First-principles data

At the MACE-MPA-0 (machine-learned potential) level, hexagonal RhCo (P63/mmc, No. 194) shows a volume of 13 Å³/atom.
According to HSE06@PBE, an ultrathin sheet of Sn3SSe5 has a calculated widest gap near the Fermi level of 1.558 eV and a calculated gap between filled and empty levels of 1.558 eV.
At the DFT (PBE) level, the (11-20) surface of trigonal ordered InP0.5As0.5 (P3m1, No. 156) (slab thickness = 8.6 Å) shows an ionization potential of 5.2 eV.
According to DFT (PBEsol), a neutral As vacancy (site 1 of 2) in Al4P3As (Pm) (32-atom cell) has a calculated gap between filled and empty levels of 0.000 eV.
At the r2SCAN+SOC level, the (001) surface of cubic Pd (Fm-3m, No. 225) (slab thickness = 5.8 Å) shows a calculated band gap of 0.0 eV. As measured, bulk Pd (Fm-3m) has a band gap of 0 eV (a metal, no gap).
According to DFT-LDA, Sn substituting for Mo (site 2 of 4) in Mo4STe7 (P3m1) (1 in 12) has a net spin moment of the cell of 0.000 μB and a largest spin moment on one atom of 0.000 μB.
According to DFT (PBE), Ti-site W in cubic ordered Zr0.75Ti0.25N (Pm-3m, No. 221) (1 of 4 replaced) (remark: doubtful) has a substitution energy of 3.5 eV.
At the PW91 level, Fe2CoNiB4 (Pm) (remark: doubtful: it includes the strain energy of another functional's geometry) shows a formation energy of -0.3 eV/atom.
According to PBE+D3(BJ), an ultrathin sheet of 1T-HfSe2 (P-3m1, No. 164) (4 monolayers) has a mean distance to the nearest neighbour of 2.668 Å, a height between the outermost atoms of 21.41 Å and a mean spacing of the layers of 6.081 Å.
According to PBE+rVV10L, WRuN (P4/nmm) (remark: doubtful: it includes the strain energy of another functional's geometry) has a formation energy of -0.1 eV/atom.
At the PBE+D3(BJ) level, In substituting for Ti in TiMoS2Se2 (P-6m2) (1 in 4) shows a lattice constant a of 3.328 Å, a lattice constant c of 12.07 Å, a mean distance from the doped site to its 6 nearest neighbours of 2.586 Å and a change in volume per atom of 2.444 %.
According to LDA (VWN), the (11-20) surface of hexagonal ordered Hf0.25Zr0.75 (P-6m2, No. 187) (slab thickness = 9.5 Å) (remark: doubtful: it includes the strain energy of another functional's geometry) has a surface energy of 2.0 J/m2.
At the DFT (PBEsol) level, Ga3AlAsP2Sb (Pmm2) shows a formation energy of -0.3 eV/atom.
At the DFT (PBEsol) level, the (100) surface of orthorhombic MnFeB2 (Pmn21, No. 31) (slab thickness = 7.4 Å) shows a mean distance to the nearest neighbour of 1.923 Å, a distance between the film's outermost nuclei of 5.913 Å and a shortest distance between two atoms of 1.754 Å.
At the Stillinger-Weber (force field) level, trigonal ordered ZnS0.5Se0.5 (P3m1, No. 156) shows a volume of 21 Å³/atom.
At the DFT (PBE) level, a (100)-oriented slab of ordered Sr0.5Ca0.5TiO3 (thickness of about 8 Å, with substitution of the outermost O by Se) shows a mean distance to the nearest neighbour of 2.096 Å, a height between the outermost atoms of 9.153 Å and a distance from a replaced site to the nearest atom of the rest of the film of 2.410 Å.
According to DFT (PBE), the (111) surface of NiSi2 (Fm-3m) (9.4 Å film) (remark: doubtful: it includes the strain energy of another functional's geometry) has a surface energy of 1.1 J/m2.
At the PET-MAD-S 1.6 (machine-learned potential) level, a neutral Se vacancy (site 1 of 5) in monoclinic ordered WSe1.25Te0.75 (Pm, No. 6) (24-atom simulation cell, with respect to the elemental phases) (remark: doubtful: it includes the strain energy of another functional's geometry) shows a formation energy of 3.6 eV.
According to HSE06@PBE, an ultrathin sheet of rhombohedral BiSbTe3 (R3m, No. 160) (2 monolayers) (remark: doubtful) has an electron affinity of 4.2 eV.
At the DFT (PBEsol) level, TaNb2CN2 (C2) (under +2.4% of biaxial strain in the (100) plane (on the ordered crystal's own axes)) shows a density of states within about 0.4 eV of the Fermi level of 0.406 states/eV per atom.
According to PET-MAD-S 1.6 (machine-learned potential), the (11-20) surface of CdHgBe2S4 (P3m1) (3.7 Å film) has a surface energy of 0.2 J/m2.
At the PBE+D3(BJ) level, a sheet of Bi2Te2Se (R3m) (1 layer) shows a cleavage energy of 0.5 J/m2.
At the DFT (PBE) level, a neutral O vacancy (site 3 of 3) in orthorhombic ordered Hf0.25Zr0.75O2 (Immm, No. 71) (24-atom simulation cell, with respect to the elemental phases) shows a formation energy of 6.8 eV.
At the SCAN level, the (0001) surface of beta-Si3N4 (slab thickness = 7.3 Å) shows an ionization potential of 6.0 eV.
According to DFT (PBEsol), Ti-site vanadium (site 1 of 3) in rhombohedral Ti3HfCN3 (R3m, No. 160) (+4.5% (0001) epitaxial strain, dopant fraction 1/12) has a density of states within about 0.4 eV of the Fermi level of 0.380 states/eV per atom and a spin polarisation near the Fermi level of 0.94 %.
At the DFT (PBEsol) level, the (010) surface of orthorhombic PtInSn (Pmmn, No. 59) (slab thickness = 9.1 Å) shows a mean distance to the nearest neighbour of 2.715 Å, a distance between the film's outermost nuclei of 7.226 Å and a shortest distance between two atoms of 2.634 Å.
At the DFT (PBEsol) level, Pb2ZrTiO6 (Pmm2) shows a lattice constant a of 4.004 Å, a lattice constant b of 7.935 Å, a lattice constant c of 4.263 Å, a density of 7.964 g/cm³, a mean distance to the nearest neighbour of 2.032 Å and a mean distance from Ti to its 5 nearest neighbours of 1.942 Å.
At the PBE0 level, Ti substituting for Sc in ScInAlN3 (P-3m1) (1 in 8) shows a calculated gap between filled and empty levels of 0.000 eV.
At the DFT (PBE) level, a neutral H interstitial in rock-salt PbSe (Fm-3m) (32-atom cell, Se-rich) shows a formation energy of 1.4 eV.
At the DFT (PBE) level, the (110) surface of L10 AuCu (P4/mmm, No. 123) (slab thickness = 12.0 Å) shows a density of states within about 0.2 eV of the Fermi level of 0.297 states/eV per atom.
According to DFT (PBE), the (101) surface of tetragonal CuO (P42/mmc, No. 131) (slab thickness = 10.2 Å) has a density of states within about 0.2 eV of the Fermi level of 0.618 states/eV per atom.
At the PET-OMat-S (machine-learned potential) level, Zn-site Ga in rhombohedral ordered Mg0.5Zn0.5O (R-3m, No. 166) (1 of 8 replaced) shows a substitution energy of 0.9 eV.